When BeCdZn4S2TeSe3 (P1) is calculated with DFT (LDA) (remark: doubtful: it includes the strain energy of another functional's geometry), the energy of mixing from Be2Zn4S2TeSe3 and Cd2Zn4S2TeSe3 in the C2 structure is -5.967 meV/atom.